First-principles data

Q: What does DD-RSH-CAM give for wurtzite BeS in P63mc (+1% biaxial strain in the (0001) plane)?
A: The calculated minimum direct band gap is 6.590 eV.

Task: estimate the PET-OMat-S (machine-learned potential) result for Ti4N in No. 65.
Answer: lowest Γ-point phonon frequency excluding acoustic modes (imaginary reported as negative) 50.52 1/cm

Q: What does PBEsol+DMFT give for La2TiInO6 in No. 148?
A: The largest screened d-shell local moment in the paramagnetic phase is 0.919 μ_B and the max. instantaneous d moment is 1.328 μ_B.

Task: estimate the DFT (LDA) result for Bi4PdRh in No. 10.
Answer: DOS within ~0.4 eV of E_F 0.328 states/eV per atom